DFT results

a Si vacancy near the interface of nitrided SiO2 on the polar faces of 4H-SiC, 0.6 Å into the 4H-SiC from interface 1, the Si face, (0001), of 4H-SiC against nitrided SiO2, at a site bonded to 3 C + 1 N by TASK (remark: one site in one model; a broken-symmetry spin state; the same calculation in HSE06 missed its lab check) -> effective electron correlation energy, U_eff, of the defect in charge state -2 0.99 eV